Calculated properties

Crystal & Symmetry & Theory & Average volume per atom [Å3/atom] \\
\hline
LiCuFe2TeS3 & P2221 & r²SCAN & 20.7 \\